{"compound": "α-Al2O3", "space_group": "R-3c", "system": "Ca on Al's site next to interstitial Cu, charge +2, spin 1, about C1 symmetry", "method": "PBEsol on HSE06 geometries", "net spin on all the Al atoms [electrons]": 0.01, "net spin on all the Ca atoms [electrons]": 0.00, "net spin on all the Cu atoms [electrons]": 0.87, "net spin on all the O atoms [electrons]": 1.12}